- rutile TiO2 with 2 Y for Ti and 1 O vacancy in 8 formula units, lowest arrangement found, (001) film at 0% biaxial strain, space group Imm2, the ideal rutile cell's axes a ≤ b, single domain at 0 K and fixed strain: DFT-LDA (remark: the same calculation in r2SCAN+rVV10 missed its lab check; undoped rutile TiO2 comes out much too soft) ⟨εs⟩ 32.4, out-of-plane static dielectric constant 39.6, total (electronic + ionic) dielectric constant along a 28.9, b-axis static dielectric constant 28.9, c-axis static dielectric constant 39.6
- gaseous AlH2Br, name: bromodihydridoaluminium: CCSD(T)//ωB97X-D3(BJ) IP_vert 10.83 eV, IP_ad 10.48 eV
- Cu2O(100) with 5.6 bridging OH per nm² (a model of copper's native oxide), reaction [C4H9O3P]H* + Hf(NMe2)4 → [C4H9O3P]Hf(NMe2)3* + HNMe2 (Hf(NMe2)4 = tetrakis(dimethylamido)hafnium) at a full inhibitor layer of butylphosphonic acid (bound by BuPO3H2 + OH* → PC4H10O3* + H2O; 5.6 per nm²), 1.43 nm² cell, gas at 10 Pa: transition-state theory on r2SCAN+rVV10 (remark: not checked against measurements; from a constrained structure, not a true saddle; with estimated vibrations) Ea(from adsorbed state, 250 °C) in the Arrhenius rate law 5.23 eV, log10(ν / s⁻¹) of the reaction out of the adsorbed state at 250 °C 9.9, log10 of the first-order rate constant for reaction of the adsorbed species, in s⁻¹, at 250 °C -40.5, log10 of the reactive sticking coefficient at 250 °C -55.3
- zero-bias MIM junction of FE Hf0.5Zr0.5O2(001) (Pca2_1) with W(110) on both sides, thickness 6 cation planes, chemically ordered alloy, bcc-W strained in plane to the ferroelectric, atomically sharp interfaces, monodomain, polarization with respect to the cubic fluorite phase: HSE06 band edges on the r2SCAN+rVV10 line-up (remark: this method missed its lab check; the film is so thin that its interfaces distort its middle) electron barrier height for polarization directed away from the interface 2.02 eV, EC − EF at the interface that the polarisation points towards 2.27 eV, hole SBH at the interface on the tail side of the polarization vector 3.79 eV, hole barrier Φh at the interface with positive bound polarization charge 3.54 eV